Relaxed structures from a DFT study of Tl on B's site at the coherent twin boundary on (111) in BP (F-43m); a rotation twin

They can include metastable forms, forms that only their symmetry keeps from distorting, and reference structures, such as a clean host or a free molecule. Many lattices were held, and may come from another functional. Learned potentials proposed many of the starting structures, and made any amorphous part.

A periodic cell with the fault and a point defect at one site (167 B, 168 P and 1 Tl atoms), relaxed in r2SCAN:
336
Lattice="9.6139 -5.5506 0 0 11.1011 0 0 0 36.678" pbc="T T T"
P 4.808 -2.773 1.922
P 8.013 -2.774 1.922
P 0.001 0.002 1.924
P 3.205 0.002 1.924
P 6.41 0.001 1.924
P 1.603 2.777 1.925
P 4.808 2.776 1.924
P 8.012 2.777 1.921
P 0.002 5.552 1.921
P 3.206 5.552 1.924
P 6.41 5.551 1.922
P 1.604 8.328 1.922
B 6.411 -3.699 2.569
B 1.603 -0.923 2.576
B 4.808 -0.923 2.576
B 8.014 -0.924 2.574
B 0.001 1.852 2.576
B 3.206 1.852 2.577
B 6.41 1.852 2.576
B 1.604 4.627 2.576
B 4.808 4.627 2.576
B 8.012 4.626 2.574
B 0.001 7.403 2.568
B 3.206 7.404 2.574
P 6.411 -3.699 4.523
P 1.603 -0.924 4.536
P 4.809 -0.925 4.536
P 8.014 -0.925 4.532
P 0.001 1.852 4.536
P 3.206 1.851 4.537
P 6.411 1.851 4.536
P 1.604 4.627 4.536
P 4.809 4.627 4.536
P 8.011 4.626 4.533
P 0.002 7.402 4.523
P 3.206 7.404 4.533
B 8.008 -4.623 5.18
B 6.412 -1.853 5.18
B 3.206 -1.849 5.188
B 1.603 0.926 5.189
B 4.809 0.926 5.189
B 8.018 0.927 5.18
B 0.002 3.702 5.189
B 3.206 3.702 5.189
B 6.411 3.701 5.188
B 1.601 6.481 5.18
B 4.812 6.481 5.18
B 0 9.247 5.18
P 6.416 -1.857 7.135
P 3.206 -1.849 7.148
P 1.599 0.923 7.149
P 4.813 0.923 7.149
P 8.022 0.925 7.135
P 0.003 3.701 7.148
P 3.206 3.706 7.149
P 6.41 3.701 7.148
P 9.61 3.694 7.135
P 1.601 6.484 7.135
P 4.812 6.484 7.135
P 8.004 6.476 7.135
B 4.812 -2.77 7.801
B 8.015 -2.779 7.801
B 3.206 -0.002 7.804
B 6.432 -0.012 7.773
B 1.603 2.777 7.804
B 4.81 2.777 7.804
B 8.011 2.771 7.801
B 9.594 5.539 7.772
B 0.007 5.552 7.801
B 3.207 5.576 7.772
B 6.406 5.552 7.801
B 1.601 8.33 7.801
P 6.443 -0.019 9.738
P 9.583 5.532 9.738
P 3.206 5.589 9.738
P 4.814 -2.771 9.789
P 8.014 -2.781 9.789
P 3.206 -0.007 9.792
P 1.598 2.779 9.792
P 4.815 2.779 9.792
P 8.012 2.769 9.789
P 0.008 5.553 9.789
P 6.405 5.553 9.789
P 1.598 8.33 9.789
B 1.553 0.896 10.388
B 4.859 0.896 10.388
B 3.206 3.759 10.387
B 6.419 -1.856 10.451
B 9.612 -1.848 10.453
B 8.022 0.921 10.451
B 6.414 3.702 10.453
B 9.607 3.695 10.451
B 1.603 6.485 10.451
B 4.809 6.486 10.451
B 8.004 6.472 10.451
B 3.206 9.247 10.453
P 1.302 0.75 12.296
P 5.11 0.751 12.297
P 3.206 4.048 12.296
P 6.445 -1.893 12.425
P 3.205 -1.848 12.417
P 8.067 0.915 12.425
P 0.003 3.699 12.417
P 6.408 3.699 12.417
P 9.58 3.657 12.425
P 1.584 6.527 12.425
P 4.827 6.527 12.425
P 7.959 6.466 12.425
B 6.41 -3.701 13.083
B 9.529 -3.711 13.076
B 4.859 -0.996 13.076
B 8.022 -0.931 13.082
B 6.496 1.84 13.076
Tl 3.206 1.85 13.1
B 8.003 4.619 13.082
B 1.568 4.704 13.076
B 4.843 4.704 13.076
B 0.001 7.4 13.083
B 3.206 7.411 13.082
B 1.551 10.106 13.076
P 6.41 -3.701 15.054
P 9.61 -3.707 15.056
P 4.814 -0.927 15.056
P 8.017 -0.93 15.051
P 6.414 1.843 15.056
P 1.605 4.631 15.056
P 4.805 4.631 15.056
P 8.007 4.621 15.051
P 0 7.399 15.054
P 3.205 7.406 15.051
P 1.596 10.174 15.056
P 3.205 1.849 15.44
B 4.808 -2.776 15.714
B 8.012 -2.778 15.714
B 6.415 -0.005 15.712
B 8.011 2.773 15.714
B 0.001 5.549 15.714
B 6.409 5.55 15.714
B 9.608 5.546 15.712
B 3.205 5.556 15.712
B 1.602 8.325 15.714
B 3.205 -0.05 15.793
B 1.561 2.798 15.793
B 4.849 2.799 15.793
P 8.01 -2.775 17.684
P 3.205 -0.044 17.732
P 6.411 -0.003 17.679
P 9.611 -0.001 17.684
P 1.566 2.795 17.732
P 4.843 2.795 17.732
P 8.014 2.776 17.684
P 9.612 5.548 17.679
P 3.205 5.552 17.679
P 6.412 5.55 17.684
P 1.603 8.322 17.684
P 4.806 8.322 17.684
B 8.012 -4.625 18.335
B 6.407 -1.853 18.335
B 1.597 0.921 18.345
B 4.812 0.921 18.345
B 8.011 0.925 18.335
B 3.204 3.705 18.345
B 1.6 6.473 18.335
B 4.808 6.473 18.335
B 0.002 9.249 18.335
B 9.592 -1.839 18.371
B 6.431 3.712 18.371
B 3.204 9.224 18.371
P 8.012 -4.626 20.299
P 6.408 -1.851 20.299
P 9.601 -1.844 20.318
P 1.599 0.922 20.304
P 4.81 0.922 20.304
P 8.01 0.924 20.299
P 3.205 3.702 20.304
P 6.422 3.706 20.318
P 1.602 6.473 20.299
P 4.807 6.473 20.299
P 0.001 9.25 20.299
P 3.204 9.235 20.318
B 9.611 -3.7 20.956
B 4.806 -0.93 20.957
B 8.003 -0.922 20.963
B 3.204 1.849 20.951
B 6.411 1.85 20.957
B 1.599 4.625 20.956
B 4.809 4.626 20.956
B 8.019 4.628 20.963
B -0.001 7.399 20.951
B 3.204 7.39 20.963
B 6.409 7.399 20.951
B 1.602 10.171 20.956
P 9.613 -3.702 22.915
P 4.807 -0.928 22.915
P 8.007 -0.924 22.918
P 3.204 1.849 22.912
P 6.41 1.849 22.915
P 1.602 4.625 22.915
P 4.807 4.625 22.915
P 8.016 4.627 22.918
P 0 7.399 22.912
P 3.204 7.394 22.918
P 6.409 7.4 22.912
P 1.601 10.174 22.915
B 8.01 -2.776 23.566
B 0.001 0 23.57
B 3.204 -0.002 23.565
B 6.407 -0.001 23.57
B 9.612 -0.001 23.566
B 1.602 2.774 23.565
B 4.807 2.774 23.565
B 8.012 2.775 23.566
B 3.204 5.547 23.57
B 6.41 5.55 23.566
B 1.602 8.323 23.566
B 4.806 8.323 23.566
P 8.011 -2.776 25.524
P 0.001 -0.001 25.526
P 3.204 -0.001 25.523
P 6.408 -0.001 25.526
P 1.603 2.774 25.523
P 4.807 2.774 25.523
P 8.012 2.774 25.524
P 0 5.55 25.524
P 3.205 5.548 25.526
P 6.41 5.55 25.524
P 1.602 8.324 25.524
P 4.807 8.324 25.524
B 8.011 -4.626 26.177
B 6.409 -1.851 26.177
B 1.602 0.924 26.178
B 4.806 0.924 26.178
B 8.011 0.924 26.177
B 0 3.699 26.176
B 3.205 3.698 26.178
B 6.409 3.699 26.176
B 1.602 6.474 26.177
B 4.807 6.474 26.177
B 0 9.25 26.177
B 3.204 9.249 26.176
P 8.012 -4.626 28.159
P 3.205 -1.851 28.159
P 6.409 -1.851 28.159
P 1.603 0.924 28.159
P 4.806 0.924 28.159
P 8.012 0.924 28.159
P 0 3.699 28.158
P 3.205 3.699 28.159
P 6.409 3.699 28.158
P 1.602 6.474 28.159
P 4.807 6.475 28.159
P 0 9.25 28.159
B 4.807 -2.776 28.816
B 8.012 -2.776 28.816
B 0 -0.001 28.816
B 3.205 -0.001 28.816
B 6.409 -0.001 28.816
B 1.602 2.774 28.816
B 4.807 2.774 28.816
B 8.012 2.774 28.816
B 0 5.549 28.816
B 3.205 5.549 28.816
B 6.409 5.55 28.816
B 1.602 8.325 28.816
P 4.807 -2.776 30.772
P 8.012 -2.776 30.772
P 0 0 30.772
P 3.205 0 30.772
P 6.409 0 30.772
P 1.602 2.775 30.772
P 4.807 2.775 30.772
P 8.012 2.775 30.771
P 0 5.55 30.771
P 3.205 5.55 30.771
P 6.409 5.55 30.771
P 1.602 8.325 30.771
B 6.41 -3.701 31.423
B 1.603 -0.925 31.423
B 4.807 -0.925 31.423
B 8.012 -0.926 31.422
B 0 1.85 31.423
B 3.205 1.85 31.423
B 6.409 1.85 31.423
B 1.603 4.625 31.423
B 4.807 4.625 31.423
B 8.012 4.625 31.422
B 0 7.4 31.423
B 3.205 7.401 31.423
P 6.409 -3.7 33.382
P 1.603 -0.925 33.381
P 4.807 -0.925 33.381
P 8.012 -0.925 33.381
P 0 1.85 33.381
P 3.205 1.851 33.382
P 6.409 1.851 33.381
P 1.603 4.626 33.381
P 4.807 4.626 33.381
P 8.012 4.626 33.381
P 0 7.401 33.381
P 3.205 7.402 33.381
B 8.012 -4.625 34.033
B 3.205 -1.849 34.032
B 6.41 -1.849 34.033
B 1.603 0.926 34.033
B 4.808 0.926 34.033
B 8.012 0.925 34.032
B 0.001 3.701 34.032
B 3.205 3.701 34.033
B 6.409 3.701 34.032
B 1.603 6.476 34.032
B 4.807 6.476 34.033
B 0 9.252 34.032
P 8.012 -4.624 35.991
P 3.205 -1.848 35.991
P 6.41 -1.849 35.991
P 1.603 0.926 35.992
P 4.808 0.926 35.992
P 8.012 0.926 35.991
P 0.001 3.701 35.99
P 3.205 3.702 35.992
P 6.409 3.701 35.99
P 1.603 6.477 35.991
P 4.807 6.477 35.991
P 0 9.252 35.991
B 4.807 -2.773 36.642
B 8.013 -2.774 36.642
B 0.001 0.001 36.643
B 3.205 0.002 36.643
B 6.41 0.001 36.643
B 1.603 2.777 36.643
B 4.808 2.777 36.643
B 8.012 2.777 36.641
B 0.001 5.551 36.641
B 3.205 5.552 36.643
B 6.41 5.551 36.642
B 1.604 8.328 36.642

A periodic cell with the fault and a point defect at one site (167 B, 168 P and 1 Tl atoms), relaxed in r2SCAN:
336
Lattice="9.6139 -5.5506 0 0 11.1011 0 0 0 36.678" pbc="T T T"
P 4.809 -2.777 1.929
P 8.013 -2.777 1.929
P 0.002 -0.002 1.93
P 3.206 -0.002 1.929
P 6.411 -0.002 1.929
P 1.604 2.773 1.929
P 4.808 2.773 1.929
P 8.013 2.774 1.929
P 0.002 5.549 1.929
P 3.206 5.549 1.929
P 6.411 5.549 1.929
P 1.604 8.324 1.929
B 6.411 -3.702 2.581
B 1.604 -0.927 2.581
B 4.809 -0.927 2.58
B 8.014 -0.927 2.58
B 0.002 1.849 2.582
B 3.206 1.848 2.581
B 6.41 1.849 2.58
B 1.603 4.624 2.58
B 4.808 4.623 2.58
B 8.013 4.624 2.581
B 0.002 7.4 2.581
B 3.207 7.399 2.58
P 6.411 -3.702 4.54
P 1.604 -0.927 4.54
P 4.809 -0.927 4.538
P 8.013 -0.926 4.538
P 0.001 1.849 4.541
P 3.205 1.848 4.54
P 6.41 1.849 4.538
P 1.603 4.624 4.538
P 4.808 4.623 4.538
P 8.013 4.624 4.54
P 0.001 7.4 4.54
P 3.207 7.399 4.538
B 8.013 -4.627 5.193
B 3.207 -1.852 5.191
B 6.412 -1.851 5.189
B 1.603 0.923 5.193
B 4.808 0.922 5.189
B 8.012 0.924 5.189
B 0.001 3.7 5.191
B 3.205 3.7 5.189
B 6.41 3.699 5.191
B 1.605 6.475 5.189
B 4.808 6.473 5.189
B 0.001 9.25 5.193
P 3.208 -1.853 7.149
P 6.413 -1.851 7.146
P 4.807 0.921 7.146
P 8.011 0.925 7.146
P 0.001 3.701 7.149
P 3.203 3.699 7.146
P 6.408 3.698 7.149
P 1.605 6.476 7.146
P 4.809 6.472 7.146
P 8.013 -4.627 7.151
P 1.603 0.923 7.151
P 0.001 9.25 7.151
B 4.815 -2.78 7.794
B 8.013 -2.776 7.802
B 0.001 -0.001 7.809
B 3.206 -0.002 7.802
B 6.41 -0.001 7.803
B 1.603 2.775 7.802
B 4.801 2.77 7.794
B 8.012 2.774 7.802
B 3.206 5.549 7.804
B 6.41 5.549 7.802
B 0.001 5.557 7.795
B 1.604 8.324 7.802
P 4.821 -2.784 9.771
P 8.014 -2.772 9.785
P 0.001 -0.001 9.795
P 3.208 -0.005 9.785
P 6.41 -0.001 9.789
P 1.601 2.779 9.785
P 4.794 2.767 9.771
P 8.008 2.774 9.785
P 3.206 5.55 9.789
P 6.407 5.546 9.785
P 0.001 5.565 9.772
P 1.608 8.325 9.785
B 8.01 -4.625 10.449
B 3.228 -1.864 10.417
B 6.413 -1.851 10.446
B 1.605 0.925 10.449
B 4.805 0.922 10.446
B 8.011 0.928 10.446
B 0.001 3.726 10.417
B 3.202 3.699 10.446
B 6.387 3.686 10.417
B 1.604 6.478 10.446
B 4.81 6.472 10.446
B 0.001 9.248 10.449
P 8.006 -4.622 12.41
P 3.237 -1.869 12.357
P 6.415 -1.849 12.408
P 1.609 0.928 12.41
P 4.806 0.92 12.408
P 8.009 0.929 12.408
P 0.001 3.736 12.357
P 3.2 3.701 12.408
P 6.378 3.682 12.357
P 1.606 6.479 12.408
P 4.809 6.47 12.408
P 0.001 9.243 12.41
B 1.654 -0.955 12.999
B 0 1.909 12.999
B 7.961 4.596 12.999
B 6.407 -3.699 13.068
B 4.816 -0.929 13.064
B 8.011 -0.916 13.064
B 6.402 1.844 13.064
B 3.208 1.852 13.068
B 1.604 4.635 13.064
B 4.799 4.621 13.064
B 0 7.397 13.068
B 3.213 7.395 13.064
P 1.905 -1.1 14.911
P 0 2.2 14.911
P 7.709 4.451 14.911
P 6.412 -3.701 15.034
P 4.861 -0.934 15.041
P 7.993 -0.874 15.041
P 3.202 1.849 15.034
P 6.375 1.808 15.041
P 4.753 4.617 15.041
P 1.622 4.677 15.041
P 0 7.403 15.034
P 3.239 7.359 15.041
B 4.816 -2.78 15.698
B 7.977 -2.696 15.693
Tl 0.001 0 15.713
B 3.291 -0.009 15.693
B 6.409 0 15.7
B 7.96 2.706 15.693
B 4.798 2.77 15.698
B 1.637 2.855 15.693
B 6.323 5.541 15.693
B 0 5.561 15.698
B 3.205 5.551 15.7
B 1.654 8.256 15.693
P 4.813 -2.778 17.667
P 8.014 -2.768 17.672
P 3.209 -0.005 17.672
P 6.409 0 17.67
P 1.599 2.782 17.673
P 4.801 2.773 17.668
P 8.004 2.775 17.673
P 6.405 5.545 17.673
P 0 5.557 17.668
P 3.204 5.551 17.671
P 1.609 8.326 17.673
P 0 0.001 18.054
B 3.211 -1.853 18.329
B 6.41 -1.85 18.33
B 4.806 0.925 18.33
B 8.011 0.926 18.33
B 0 3.708 18.329
B 3.204 3.701 18.33
B 6.403 3.697 18.329
B 1.603 6.477 18.33
B 4.807 6.476 18.33
B 7.969 -4.601 18.409
B 1.644 0.95 18.409
B 0 9.203 18.409
P 7.975 -4.603 20.348
P 3.206 -1.85 20.295
P 6.406 -1.848 20.3
P 1.638 0.947 20.348
P 4.809 0.928 20.3
P 8.012 0.923 20.3
P 0 3.704 20.296
P 3.207 3.702 20.3
P 6.407 3.7 20.296
P 1.601 6.474 20.3
P 4.804 6.479 20.3
P 0 9.21 20.348
B 6.387 -3.687 20.987
B 1.607 -0.927 20.961
B 4.806 -0.922 20.951
B 8.01 -0.925 20.951
B 0 1.858 20.961
B 3.226 1.864 20.987
B 6.411 1.851 20.951
B 1.604 4.625 20.951
B 4.807 4.628 20.951
B 8.006 4.623 20.961
B 0 7.377 20.987
B 3.202 7.401 20.951
P 6.396 -3.692 22.934
P 1.605 -0.925 22.92
P 4.806 -0.923 22.915
P 8.011 -0.925 22.915
P -0.001 1.855 22.921
P 3.216 1.859 22.934
P 6.41 1.852 22.915
P 1.602 4.626 22.915
P 4.807 4.628 22.915
P 8.008 4.625 22.92
P 0 7.388 22.934
P 3.203 7.403 22.915
B 4.799 -2.769 23.579
B 8.008 -2.772 23.572
B -0.001 0.002 23.567
B 3.207 0.003 23.573
B 6.409 0.002 23.567
B 1.604 2.778 23.573
B 4.814 2.781 23.579
B 8.011 2.774 23.572
B -0.001 5.543 23.579
B 3.204 5.552 23.567
B 6.406 5.553 23.572
B 1.602 8.324 23.572
P 4.802 -2.771 25.533
P 8.011 -2.773 25.53
P 0 0.002 25.527
P 3.205 0.002 25.53
P 6.409 0.002 25.527
P 1.602 2.778 25.53
P 4.811 2.779 25.533
P 8.011 2.776 25.53
P 0 5.547 25.533
P 3.204 5.552 25.527
P 6.408 5.552 25.53
P 1.602 8.326 25.53
B 8.011 -4.624 26.181
B 3.202 -1.848 26.187
B 6.408 -1.848 26.182
B 1.602 0.927 26.181
B 4.808 0.927 26.182
B 8.011 0.925 26.182
B 0 3.7 26.187
B 3.206 3.702 26.182
B 6.411 3.703 26.187
B 1.602 6.476 26.182
B 4.805 6.478 26.182
B 0 9.252 26.181
P 8.011 -4.625 28.164
P 3.204 -1.849 28.167
P 6.409 -1.849 28.165
P 1.602 0.926 28.164
P 4.807 0.926 28.164
P 8.011 0.925 28.164
P 0 3.7 28.167
P 3.205 3.702 28.165
P 6.41 3.702 28.167
P 1.602 6.476 28.164
P 4.806 6.476 28.165
P 0 9.252 28.164
B 4.807 -2.775 28.822
B 8.011 -2.775 28.822
B 0 0.001 28.821
B 3.205 0.001 28.822
B 6.409 0.001 28.822
B 1.603 2.776 28.822
B 4.807 2.776 28.822
B 8.012 2.776 28.822
B 0 5.551 28.822
B 3.205 5.551 28.822
B 6.409 5.552 28.822
B 1.602 8.326 28.822
P 4.808 -2.776 30.777
P 8.012 -2.775 30.777
P 0 0 30.777
P 3.205 0 30.778
P 6.41 0 30.777
P 1.603 2.775 30.778
P 4.807 2.775 30.777
P 8.012 2.775 30.778
P 0 5.551 30.777
P 3.205 5.55 30.777
P 6.41 5.551 30.778
P 1.603 8.326 30.778
B 6.41 -3.701 31.429
B 1.603 -0.925 31.428
B 4.808 -0.925 31.429
B 8.012 -0.925 31.428
B 0.001 1.85 31.428
B 3.205 1.85 31.429
B 6.41 1.85 31.429
B 1.603 4.625 31.429
B 4.808 4.625 31.429
B 8.012 4.625 31.428
B 0.001 7.401 31.429
B 3.205 7.401 31.429
P 6.41 -3.701 33.387
P 1.603 -0.926 33.387
P 4.808 -0.926 33.387
P 8.013 -0.926 33.387
P 0.001 1.849 33.387
P 3.206 1.849 33.387
P 6.41 1.849 33.387
P 1.603 4.625 33.387
P 4.808 4.624 33.387
P 8.012 4.624 33.387
P 0.001 7.4 33.387
P 3.206 7.4 33.387
B 8.013 -4.627 34.038
B 3.206 -1.851 34.039
B 6.411 -1.851 34.039
B 1.603 0.924 34.039
B 4.808 0.924 34.038
B 8.013 0.924 34.039
B 0.001 3.699 34.038
B 3.206 3.699 34.039
B 6.41 3.699 34.039
B 1.603 6.475 34.039
B 4.808 6.474 34.038
B 0.001 9.25 34.039
P 8.013 -4.627 35.997
P 3.206 -1.852 35.997
P 6.411 -1.852 35.997
P 1.604 0.923 35.997
P 4.808 0.923 35.997
P 8.013 0.924 35.997
P 0.001 3.699 35.997
P 3.206 3.699 35.997
P 6.41 3.699 35.997
P 1.604 6.474 35.997
P 4.808 6.474 35.997
P 0.001 9.25 35.997
B 4.809 -2.777 36.648
B 8.013 -2.777 36.649
B 0.001 -0.001 36.649
B 3.206 -0.002 36.649
B 6.411 -0.001 36.648
B 1.604 2.774 36.649
B 4.808 2.774 36.648
B 8.013 2.774 36.649
B 0.001 5.549 36.648
B 3.206 5.549 36.649
B 6.411 5.549 36.649
B 1.604 8.324 36.649

A periodic cell with the fault and a point defect at one site (167 B, 168 P and 1 Tl atoms), relaxed in r2SCAN:
336
Lattice="9.6139 -5.5506 0 0 11.1011 0 0 0 36.678" pbc="T T T"
P 4.801 -2.772 1.945
P 8.004 -2.774 1.95
P 6.409 0 1.948
P 4.812 2.779 1.945
P 0 5.545 1.945
P 3.205 5.551 1.948
P 6.405 5.557 1.95
P 3.208 0.006 1.95
P 1.609 2.776 1.95
P 8.014 2.769 1.95
P 1.599 8.32 1.95
P 0 0.001 2.328
B 6.403 -3.696 2.606
B 4.806 -0.924 2.608
B 8.011 -0.925 2.608
B 3.21 1.854 2.606
B 6.41 1.85 2.608
B 1.603 4.625 2.608
B 4.807 4.627 2.608
B 0 7.395 2.606
B 3.204 7.401 2.608
B 1.643 -0.948 2.686
B 0 1.898 2.686
B 7.97 4.602 2.686
P 6.406 -3.698 4.573
P 9.613 -3.658 4.625
P 1.638 -0.945 4.625
P 4.808 -0.926 4.577
P 8.011 -0.921 4.577
P 6.406 1.85 4.577
P 3.206 1.852 4.573
P 1.601 4.63 4.577
P 4.804 4.624 4.577
P 7.975 4.606 4.625
P -0.001 7.4 4.573
P 3.207 7.401 4.577
B 8.005 -4.621 5.239
B 6.411 -1.848 5.229
B 1.607 0.929 5.238
B 4.806 0.924 5.229
B 8.009 0.928 5.229
B 3.202 3.702 5.229
B 9.613 3.696 5.238
B 1.603 6.478 5.229
B 4.807 6.474 5.229
B 3.226 -1.862 5.263
B 0 3.727 5.263
B 6.387 3.688 5.263
P 8.007 -4.622 7.197
P 3.216 -1.856 7.209
P 6.409 -1.849 7.192
P 9.613 -1.835 7.208
P 1.604 0.928 7.196
P 4.805 0.925 7.192
P 8.01 0.927 7.192
P 3.202 3.701 7.191
P 6.396 3.694 7.209
P 9.613 3.698 7.196
P 1.602 6.478 7.192
P 4.807 6.476 7.192
B 9.613 -5.549 7.845
B 8.011 -2.77 7.85
B 3.206 -0.001 7.85
B 6.408 0.001 7.845
B 1.601 2.78 7.849
B 8.007 2.775 7.85
B 6.405 5.549 7.85
B 3.204 5.552 7.845
B 1.604 8.326 7.85
B 4.813 -2.778 7.856
B 9.613 0.01 7.856
B 4.798 2.772 7.856
P 9.613 -5.549 9.829
P 4.809 -2.776 9.835
P 8.01 -2.773 9.832
P 3.205 0.001 9.832
P 6.408 0.001 9.83
P 1.602 2.778 9.832
P 4.802 2.774 9.835
P 8.01 2.776 9.832
P -0.001 5.556 9.835
P 3.204 5.552 9.83
P 6.407 5.552 9.832
P 1.602 8.326 9.832
B 8.01 -4.624 10.487
B 3.205 -1.85 10.488
B 6.409 -1.848 10.49
B 9.613 -1.847 10.488
B 1.601 0.927 10.487
B 4.806 0.925 10.49
B 8.009 0.927 10.49
B 3.203 3.703 10.49
B 6.407 3.701 10.488
B 9.613 3.702 10.487
B 1.602 6.477 10.49
B 4.806 6.476 10.49
P 8.01 -4.624 12.443
P 3.204 -1.849 12.444
P 6.409 -1.848 12.445
P 9.613 -1.848 12.444
P 1.601 0.927 12.443
P 4.806 0.926 12.445
P 8.01 0.927 12.445
P 3.203 3.702 12.445
P 6.408 3.702 12.444
P 9.613 3.702 12.443
P 1.602 6.477 12.445
P 4.806 6.476 12.445
B 6.408 -3.699 13.095
B 9.613 -3.699 13.095
B 1.601 -0.923 13.095
B 4.806 -0.924 13.096
B 8.01 -0.923 13.096
B 3.203 1.852 13.095
B 6.408 1.851 13.096
B 9.613 1.852 13.095
B 1.601 4.627 13.096
B 4.805 4.627 13.096
B 8.01 4.627 13.095
B 3.204 7.402 13.096
P 6.408 -3.699 15.054
P 9.612 -3.699 15.053
P 1.601 -0.923 15.053
P 4.806 -0.924 15.054
P 8.01 -0.923 15.054
P 3.203 1.852 15.054
P 6.408 1.852 15.054
P 9.612 1.852 15.054
P 1.601 4.627 15.054
P 4.805 4.627 15.054
P 8.01 4.627 15.053
P 3.203 7.402 15.054
B 9.612 -5.549 15.705
B 4.806 -2.774 15.705
B 8.01 -2.774 15.705
B 3.203 0.001 15.705
B 6.408 0.001 15.705
B 9.612 0.002 15.705
B 1.601 2.777 15.705
B 4.805 2.776 15.705
B 8.01 2.777 15.705
B 3.203 5.552 15.705
B 6.408 5.552 15.705
B 1.601 8.328 15.705
P 9.612 -5.549 17.664
P 4.806 -2.774 17.664
P 8.01 -2.774 17.664
P 3.203 0.001 17.664
P 6.408 0.001 17.664
P 9.613 0.002 17.664
P 1.601 2.777 17.664
P 4.805 2.776 17.664
P 8.01 2.777 17.664
P 3.203 5.552 17.664
P 6.408 5.552 17.664
P 1.601 8.327 17.664
B 8.01 -4.624 18.315
B 3.203 -1.849 18.315
B 6.408 -1.849 18.315
B 9.612 -1.849 18.315
B 1.601 0.926 18.315
B 4.805 0.926 18.315
B 8.01 0.926 18.315
B 3.203 3.702 18.315
B 6.408 3.702 18.315
B 9.612 3.702 18.315
B 1.601 6.477 18.315
B 4.805 6.477 18.315
P 8.01 -4.624 20.274
P 3.204 -1.849 20.274
P 6.408 -1.849 20.274
P 1.601 0.926 20.274
P 4.806 0.926 20.274
P 8.011 0.926 20.274
P -0.001 3.701 20.274
P 3.204 3.701 20.274
P 6.408 3.701 20.274
P 9.613 3.701 20.274
P 1.601 6.476 20.274
P 4.806 6.477 20.274
B 6.408 -3.699 20.925
B 9.613 -3.7 20.925
B 1.601 -0.924 20.925
B 4.806 -0.924 20.925
B 8.011 -0.924 20.925
B 3.204 1.851 20.925
B 6.409 1.851 20.925
B 1.602 4.626 20.925
B 4.806 4.626 20.925
B 8.011 4.626 20.925
B -0.001 7.401 20.925
B 3.204 7.402 20.925
P 6.409 -3.7 22.883
P 1.602 -0.925 22.884
P 4.807 -0.925 22.884
P 8.012 -0.925 22.884
P 0 1.85 22.884
P 3.205 1.85 22.883
P 6.41 1.85 22.884
P 1.602 4.625 22.884
P 4.807 4.626 22.884
P 8.012 4.626 22.884
P 0 7.4 22.883
P 3.204 7.401 22.884
B 4.807 -2.775 23.535
B 8.011 -2.776 23.535
B 0 0 23.536
B 3.205 0 23.535
B 6.409 0 23.535
B 1.603 2.775 23.535
B 4.807 2.775 23.535
B 8.012 2.775 23.535
B 0 5.55 23.536
B 3.205 5.55 23.535
B 6.41 5.551 23.535
B 1.602 8.326 23.535
P 4.807 -2.776 25.493
P 8.012 -2.777 25.492
P 0.001 -0.001 25.494
P 3.205 0 25.492
P 6.41 -0.001 25.493
P 1.604 2.774 25.492
P 4.809 2.775 25.493
P 8.014 2.774 25.492
P 0.001 5.549 25.493
P 3.206 5.55 25.493
P 6.411 5.551 25.492
P 1.602 8.325 25.492
B 8.013 -4.626 26.147
B 6.41 -1.851 26.146
B 3.204 -1.85 26.143
B 1.603 0.924 26.147
B 4.808 0.924 26.146
B 8.012 0.924 26.146
B 0.001 3.697 26.143
B 3.206 3.7 26.146
B 6.412 3.701 26.143
B 1.604 6.475 26.146
B 4.808 6.475 26.146
B 0.001 9.25 26.147
P 8.013 -4.626 28.131
P 6.409 -1.851 28.128
P 3.203 -1.849 28.122
P 1.604 0.924 28.13
P 4.809 0.925 28.128
P 8.013 0.922 28.129
P 0.001 3.695 28.122
P 3.208 3.7 28.129
P 6.414 3.701 28.122
P 1.603 6.473 28.129
P 4.807 6.476 28.128
P 0.001 9.25 28.131
B 4.801 -2.772 28.778
B 8.013 -2.776 28.785
B 0.002 -0.001 28.791
B 3.206 -0.001 28.785
B 6.411 -0.001 28.788
B 1.604 2.775 28.785
B 4.816 2.779 28.778
B 8.013 2.774 28.785
B 0.002 5.541 28.778
B 3.206 5.55 28.788
B 6.411 5.549 28.785
B 1.604 8.325 28.785
P 4.796 -2.769 30.729
P 8.009 -2.776 30.741
P 3.209 0.002 30.741
P 6.41 -0.001 30.746
P 1.608 2.775 30.741
P 4.821 2.782 30.729
P 8.014 2.77 30.742
P 0.001 5.535 30.729
P 3.206 5.55 30.747
P 6.408 5.553 30.742
P 1.602 8.321 30.741
P 0.002 -0.001 30.751
B 6.389 -3.689 31.367
B 1.606 -0.927 31.401
B 4.806 -0.924 31.398
B 8.012 -0.929 31.398
B 0.002 1.851 31.401
B 3.228 1.862 31.367
B 6.414 1.85 31.398
B 1.605 4.621 31.398
B 4.811 4.627 31.398
B 8.011 4.623 31.401
B 0.002 7.374 31.367
B 3.203 7.401 31.398
P 6.379 -3.683 33.311
P 3.237 1.868 33.311
P 0.001 7.364 33.311
P 1.609 -0.929 33.365
P 4.806 -0.921 33.363
P 8.009 -0.929 33.363
P 6.415 1.848 33.363
P 0.001 1.857 33.365
P 1.607 4.621 33.363
P 4.81 4.63 33.363
P 8.006 4.621 33.365
P 3.201 7.399 33.363
B 7.961 -4.597 33.954
B 3.209 -1.852 34.023
B 6.403 -1.845 34.019
B 4.816 0.929 34.019
B 8.012 0.915 34.019
B 1.655 0.954 33.953
B 0.001 3.703 34.023
B 3.213 3.705 34.019
B 6.407 3.698 34.023
B 1.604 6.466 34.019
B 4.8 6.479 34.019
B 0.001 9.191 33.953
P 7.709 -4.451 35.866
P 1.906 1.1 35.866
P 0 8.9 35.866
P 3.203 -1.849 35.989
P 6.376 -1.808 35.996
P 4.861 0.933 35.996
P 7.992 0.874 35.996
P 0.001 3.698 35.989
P 3.24 3.742 35.996
P 6.412 3.701 35.989
P 1.623 6.425 35.996
P 4.754 6.484 35.996
B 7.961 -2.706 36.648
B 3.291 0.009 36.648
B 7.977 2.696 36.649
B 1.654 2.845 36.649
B 6.324 5.56 36.648
B 1.638 8.247 36.649
B 4.798 -2.77 36.654
Tl 0.001 -0.001 36.665
B 6.41 0 36.655
B 4.816 2.78 36.654
B 0.001 5.541 36.654
B 3.206 5.55 36.655
